When a lone Hf adatom on the bare (001) facet of tetragonal W2N (isotypic with β-Mo2N) is calculated with rev-vdW-DF2 (remark: the same calculation in r2SCAN+rVV10 missed its lab check on barriers; the adatom is metastable, as it's lower once it enters or rearranges the surface; it may sink or react before it hops; the surface is metastable, as it has a lower form), the adatom migration barrier for hopping in the most favourable direction is 0.997 eV. We ran HSE06//r2SCAN+rVV10 on an adsorbed Ir monomer on fully F-capped Si(111) (one F per topmost Si) (remark: the same calculation in r2SCAN+rVV10 missed its lab check on barriers; it lies within the top layers, so is no ordinary adatom; the saddle lies beneath the surface; may depend on the cell and k-mesh; an idealized termination) and found that its adatom migration barrier for hopping in the most favourable direction is 0.594 eV. When a single Os atom adsorbed on clean orthorhombic NiSi(010) (Pnma axes, b shortest) is calculated with RPBE (remark: the same calculation in r2SCAN+rVV10 missed its lab check on barriers; the thin slab distorts; the surface is metastable, as it has a lower form), the adatom migration barrier for hopping in the most favourable direction is 1.487 eV. When a single Ir adatom on Pt(111) under 3% of biaxial tension is calculated with r2SCAN+rVV10 (remark: not checked against measurements; functionals disagree on its spin; the slab's magnetism may be an artefact), the adatom migration barrier for hopping in the most favourable direction is 0.655 eV and the adatom–substrate atom exchange barrier is 0.736 eV. We ran DFT-PBEsol on a single W adatom on Ti(0001) under 1.5% of biaxial compression (remark: not checked against measurements; the program warned about an electronic state; functionals disagree on its spin) and found that its adatom migration barrier for hopping in the most favourable direction is 0.202 eV. We ran RPBE on isolated Co_ad on Rh(111) (biaxial tension, ε = 1.5%) (remark: not checked against measurements) and found that its adatom migration barrier for hopping in the most favourable direction is 0.184 eV. When a single W adatom on Cu(111) with a quarter monolayer of N is calculated with DFT-PBEsol (remark: not checked against measurements; the adatom is metastable, as it's lower once it enters or rearranges the surface; it may sink or react before it hops; the added element's arrangement is assumed), the adatom migration barrier for hopping in the most favourable direction is 4.226 eV. We ran r2SCAN+rVV10 on a single Co adatom on Mo(110) with Ir in a quarter of its top layer (remark: not checked against measurements; the added element's arrangement is assumed) and found that its adatom migration barrier for hopping in the most favourable direction is 0.700 eV.